Compound; System; Method; Remark; Result
pre-reactive complex for the protonolysis reaction Al(CH3O)(CH3)Cl + CH3OH → Al(CH3O)2Cl + CH4 in the gas phase; in the singlet electronic state; ωB97X-D3(BJ); -; "Al–C distance (bond broken in the reaction) 1.94 Å; Al-C MBO (bond broken on reaction) 1.11; H–O distance (bond broken in the reaction) 0.97 Å; H-O MBO (bond broken on reaction) 0.93; Al-O bond distance (bond that forms during the reaction) 1.97 Å; Mayer bond order (MBO) of the Al–O bond created during the reaction 0.49"
baddeleyite (ZrO2); nearest-neighbor Ca_Zr–N_O pair, charge +2, spin 1/2, on the O site with 3 Zr at a mean 2.09 Å, about C1 symmetry, nucleus: Zr with 7 O at 2.04 to 2.49 Å, 3.41 Å from the atom with the most spin; DD-PBE0 on HSE06 geometries; -; "quadrupolar coupling constant of ⁹¹Zr -44.7 MHz; net spin within the atom's Voronoi cell 0.008 electrons"
CH2CNCH2* → CH2NCCH* + H* step on a η2-CuAl(001) slab with Al/Cu termination, Miller indices referred to axes b < c < a; -; harmonic transition-state theory on RPBE//rev-vdW-DF2; -; "log₁₀ of the forward rate constant kf (s⁻¹) at 200 °C -2.3; log₁₀ of the forward rate constant kf (s⁻¹) at 300 °C 0.6; log₁₀ of the forward rate constant kf (s⁻¹) at 400 °C 2.6; log10 of the reverse rate constant in s⁻¹ at 300 °C, per site at unit coverages 1.5"
fluorine transfer from adsorbed Al(N(CH3)2)F to the Al-terminated Ni2Al3(10-11) surface leaving adsorbed Al(N(CH3)2); -; r2SCAN+rVV10//rev-vdW-DF2; the same calculation in rev-vdW-DF2 missed its lab check; ETS − EIS, with the adsorbed reactant as initial state 0.82 eV